Calculated properties

When a Cl interstitial defect in Sc5TiN6 (scandium titanium nitride) (space group C2/m) is calculated with DFT-r2SCAN, the volume that one added Cl atom takes up is 22.8 Å³ and the change of the cell's net moment with one Cl atom added is 0.00 μB.
When a Cl interstitial defect in ordered Sn0.125Ge0.875 (space group P-43m) is calculated with DFT-r2SCAN, the volume that one added Cl atom takes up is 33.4 Å³ and the change of the cell's net moment with one Cl atom added is 0.00 μB.